crystal & space group & functional & result \\
\hline
barium strontium aluminum germanide BaSrAlGe & Amm2 & MS-B86bl & density of states within about 0.2 eV of the Fermi level 0.485 states/eV per atom; mean Fermi velocity 2.974 10⁵ m/s \\
cubic Mn$_2$RuSn & F$\bar{4}$3m & TM & volume 15.1 Å³ per atom \\